DFT results

rev-vdW-DF2 gives an ordered monolayer of the alcohol C8H18O (R-OH → RO* + ½ H2, R = octyl) on bare (111)-oriented aluminum surface (areal density 4.84 nm⁻², 1-molecule supercell) (remark: this kind of calculation missed its lab check; such tilts were far too large) a chain tilt θ_t away from the perpendicular to the surface of 33 degrees. rev-vdW-DF2 predicts that an ordered monolayer of the aminosilane C22H49NSi (O-H* + R-SiMe2(NMe2) → O-SiMe2R* + HNMe2, R = octadecyl) on hydroxylated wurtzite ZnO(0001), with 5.6 bridging OH per nm² (areal density 2.77 nm⁻², 1-molecule supercell) (remark: this kind of calculation missed its lab check; the polar slab has an unscreened field; such tilts were far too large) has a chain tilt θ_t away from the perpendicular to the surface of 59 degrees. rev-vdW-DF2 predicts that an ordered monolayer of the phosphonic acid C6H2F5O3P (R-PO(OH)2 → RPO3H* + ½ H2, R = pentafluorophenyl) on bare (111)-oriented rhodium surface (areal density 2.68 nm⁻², 1-molecule supercell) (remark: this kind of calculation missed its lab check; such tilts were far too large) has a chain tilt θ_t away from the perpendicular to the surface of 4 degrees. rev-vdW-DF2 predicts that an ordered monolayer of the thiol C11H22S (R-SH → RS* + ½ H2, R = undec-10-enyl) on bare (111)-oriented silver surface (areal density 4.63 nm⁻², 1-molecule supercell) (remark: this kind of calculation missed its lab check; without the metal adatoms that real thiolates bind; such tilts were far too large) has a chain tilt θ_t away from the perpendicular to the surface of 38 degrees.